First-principles data

According to PBEsol ΔSCF on r²SCAN+rVV10 geometries, a surface Ru atom (bonded to 9 Ru, and to Cl of the adsorbate; 1.2 Å below the adsorbate-free surface's top heavy atom) beside intact adsorbed SiMe3Cl on Ru(0001), with a quarter layer of O in hcp hollows (2×2) (coverage 0.99 per nm²) (remark: its lab check passed, but had no case like this; at best metastable, as a reacted form is lower) has an EB(Ru 3d5/2) (EF = 0, calibrated to one experimental line) of 279.66 eV and a Ru 3d5/2 relative binding energy (substrate line set to zero) of -0.33 eV.